Simulation summary

Compound	Symmetry	Method	Result
TiRu₅Ga₄	P4/mmm, No. 123	r2SCAN meta-GGA	average QTAIM atomic volume of Ti 8.8 Å³; average QTAIM atomic volume of Ru 16.8 Å³; average QTAIM atomic volume of Ga 11.0 Å³
Sr₅Ge₄	C2/m, No. 12	r2SCAN meta-GGA	average QTAIM atomic volume of Sr 22.5 Å³; average QTAIM atomic volume of Ge 40.3 Å³
Sc6Si2Se3S	C2/m	r2SCAN meta-GGA	average QTAIM atomic volume of Sc 11.3 Å³; average QTAIM atomic volume of Si 29.5 Å³; average QTAIM atomic volume of Se 29.4 Å³; average QTAIM atomic volume of S 26.1 Å³
Hf₆CrSb₂	P6̄2m, No. 189	r2SCAN meta-GGA	average QTAIM atomic volume of Hf 18.1 Å³; average QTAIM atomic volume of Cr 21.0 Å³; average QTAIM atomic volume of Sb 30.0 Å³
SrLaPt	P4/mmm, No. 123	r2SCAN meta-GGA	average QTAIM atomic volume of Sr 28.9 Å³; average QTAIM atomic volume of La 36.6 Å³; average QTAIM atomic volume of Pt 41.5 Å³
CuNiTe₄	C2/m, No. 12	r2SCAN meta-GGA	average QTAIM atomic volume of Cu 13.8 Å³; average QTAIM atomic volume of Ni 12.7 Å³; average QTAIM atomic volume of Te 28.9 Å³
TlCr₂HfO₈	P2/c, No. 13	r2SCAN+U	average QTAIM atomic volume of Tl 30.1 Å³; average QTAIM atomic volume of Cr 7.6 Å³; average QTAIM atomic volume of Hf 10.1 Å³; average QTAIM atomic volume of O 17.4 Å³
Y₂Rh₂Ge	C2/c, No. 15	r2SCAN meta-GGA	average QTAIM atomic volume of Y 15.7 Å³; average QTAIM atomic volume of Rh 23.4 Å³; average QTAIM atomic volume of Ge 21.0 Å³
Sc₃Pd₃Ge₂Si	P6̄2m, No. 189	r2SCAN meta-GGA	average QTAIM atomic volume of Sc 11.0 Å³; average QTAIM atomic volume of Pd 20.0 Å³; average QTAIM atomic volume of Ge 21.4 Å³; average QTAIM atomic volume of Si 15.3 Å³
LaAu₂AlSi	P4/nmm, No. 129	r2SCAN meta-GGA	average QTAIM atomic volume of La 21.6 Å³; average QTAIM atomic volume of Au 27.3 Å³; average QTAIM atomic volume of Al 8.9 Å³; average QTAIM atomic volume of Si 15.6 Å³
triclinic nickel metavanadate	-	r2SCAN+U	average QTAIM atomic volume of Ni 8.4 Å³; average QTAIM atomic volume of V 6.9 Å³; average QTAIM atomic volume of O 12.6 Å³
Cs₂U₃Po₂O₁₄	P1̄, No. 2	r2SCAN meta-GGA	average QTAIM atomic volume of Cs 35.4 Å³; average QTAIM atomic volume of U 14.6 Å³; average QTAIM atomic volume of Po 22.5 Å³; average QTAIM atomic volume of O 16.5 Å³
Sr₅Nb₅O₁₆	Pmn2₁, No. 31	r2SCAN meta-GGA	average QTAIM atomic volume of Sr 16.8 Å³; average QTAIM atomic volume of Nb 11.5 Å³; average QTAIM atomic volume of O 14.5 Å³
Zr₃Co₈Ni	R3m, No. 160	r2SCAN meta-GGA	average QTAIM atomic volume of Zr 13.3 Å³; average QTAIM atomic volume of Co 13.2 Å³; average QTAIM atomic volume of Ni 14.0 Å³
La₃Mn₂C₆	P6₃/m, No. 176	r2SCAN meta-GGA	average QTAIM atomic volume of La 21.1 Å³; average QTAIM atomic volume of Mn 13.4 Å³; average QTAIM atomic volume of C 12.6 Å³
La2GeB2O8	Pbcn	r2SCAN meta-GGA	average QTAIM atomic volume of La 17.9 Å³; average QTAIM atomic volume of Ge 7.8 Å³; average QTAIM atomic volume of B 1.2 Å³; average QTAIM atomic volume of O 13.4 Å³
KBaHgBi	F4̄3m, No. 216	r2SCAN+rVV10	average QTAIM atomic volume of K 21.3 Å³; average QTAIM atomic volume of Ba 30.3 Å³; average QTAIM atomic volume of Hg 39.0 Å³; average QTAIM atomic volume of Bi 53.8 Å³
RbCaScBr6	P-31c	r2SCAN+rVV10	average QTAIM atomic volume of Rb 29.5 Å³; average QTAIM atomic volume of Ca 13.7 Å³; average QTAIM atomic volume of Sc 10.4 Å³; average QTAIM atomic volume of Br 42.7 Å³
Ca₂BiIrO₆	P2₁/c, No. 14	r2SCAN meta-GGA	average QTAIM atomic volume of Ca 11.8 Å³; average QTAIM atomic volume of Bi 16.9 Å³; average QTAIM atomic volume of Ir 11.6 Å³; average QTAIM atomic volume of O 13.3 Å³
Ti2Mo	C2/m	r2SCAN meta-GGA	average QTAIM atomic volume of Ti 12.7 Å³; average QTAIM atomic volume of Mo 23.8 Å³
Na₂Zn₃(SeO₃)₄	C2/c, No. 15	r2SCAN meta-GGA	average QTAIM atomic volume of Na 8.9 Å³; average QTAIM atomic volume of Zn 10.3 Å³; average QTAIM atomic volume of Se 15.7 Å³; average QTAIM atomic volume of O 15.6 Å³
ZrAl₂Ge	I4/mmm, No. 139	r2SCAN meta-GGA	average QTAIM atomic volume of Zr 15.4 Å³; average QTAIM atomic volume of Al 16.1 Å³; average QTAIM atomic volume of Ge 21.5 Å³
Mo₃Te₂Se₇Br₁₀	P1̄, No. 2	r2SCAN+rVV10	average QTAIM atomic volume of Mo 13.2 Å³; average QTAIM atomic volume of Te 23.8 Å³; average QTAIM atomic volume of Se 28.4 Å³; average QTAIM atomic volume of Br 36.9 Å³
Fe₇Ga₁₂	P1̄, No. 2	r2SCAN meta-GGA	average QTAIM atomic volume of Fe 12.5 Å³; average QTAIM atomic volume of Ga 14.9 Å³